compound	symmetry	system	theory	result
C₈H₂₀AsLiO₄	C2/c	12 GPa	r2SCAN+D3(BJ)	a-axis length 11.39 Å; cell length b 6.893 Å; unit-cell parameter c 10.70 Å; density ρ 2.073 g cm⁻³; mean nearest-neighbour distance 1.185 Å; distance from carbon to the closest atom in its first coordination shell 1.079 Å
AgScInAl	Pmmm	-	PET-OMAD-S (machine-learned potential)	E_form -0.33 eV/atom
Ni₂CoAl₃	P4/mmm	-	DFT-r2SCAN	D(E) averaged from about 0.2 eV below to about 0.2 eV above E_F 0.441 states/eV per atom; isotropic shear modulus μ (Hill approximation) 97.57 GPa; VRH-averaged elastic modulus E 249.4 GPa; elastic tensor component C11 280.2 GPa; elastic tensor component C12 122.5 GPa; elastic tensor component C13 159.3 GPa
Co₃Ga₂	P4/mmm	-	DFT-PBEsol	atomic volume 11.3 Å³ per atom
Ta₂Se₃	P2₁/m	+1.5% strain along [100], no Poisson relaxation	AM05	D(E) averaged from about 0.2 eV below to about 0.2 eV above E_F 0.432 states/eV per atom
Hf₂TiS₄Se₂	P-3m1	-	rev-vdW-DF2	D(E) averaged from about 0.2 eV below to about 0.2 eV above E_F 0.130 states/eV per atom
BaYLiTe₃	Cmcm	-	DFT-PBEsol	atomic volume 31.0 Å³ per atom
TiPtSe₂Te₂	P3m1	-1.5% axial strain in the [1-100] direction	r2SCAN+D3(BJ)	mean strain normal to the load axis 0.648 %
In₃Ga₂Sb₅	P4/mmm	-	DFT-PBEsol	E_form 0.08 eV/atom
SrRu₂O₆	P-31m	-	PET-OMAD-S (machine-learned potential)	compression modulus 98 GPa
BiSbP2Te6	Cm	-4.5% biaxial strain in the (100) plane, other dimensions held	r2SCAN+D3(BJ)	mean nearest-neighbour distance 2.735 Å; distance from tellurium to the closest atom in its first coordination shell 2.541 Å; largest Te–ligand distance in the first coordination shell 3.089 Å
H₄SnNI₃	R3	-	DFT-PBEsol	atomic volume 25.2 Å³ per atom